First-principles data

| compound | case | theory | remark | E_ads of the molecule (negative = bound) [eV] |
|---|---|---|---|---|
| methylated a-SiO2 representing SiOCH, with surface densities of 2.8 nm⁻² for Si-CH3 and 1.4 nm⁻² for OH | SiCl4 adsorbed, 1.45 nm² supercell | HSE06-D3(BJ)//r2SCAN+rVV10 | not checked against measurements; one patch of a glass that a learned potential made; the slab may have a lower form | -0.61 |